DFT results

According to r²SCAN+rVV10, Pb2SeBr2 [P-3m1] has a m_h* along the heaviest direction of 0.92 m0, an energy separation to the next band at the valence band maximum of 1.11 eV, a minimum energy separation to the next conduction band for states near the CBM of 1.31 eV, a smallest separation ΔE_min to the next band for near-edge hole states of 0.91 eV and a heavier-carrier mean m* of 0.62 m0.
According to r²SCAN, rutile GeO₂ [P4₂/mnm] has a m_h* along the heaviest direction of 1.88 m0, an energy separation to the next band at the valence band maximum of 0.82 eV, a minimum energy separation to the next conduction band for states near the CBM of 4.07 eV and a smallest separation ΔE_min to the next band for near-edge hole states of 0.72 eV.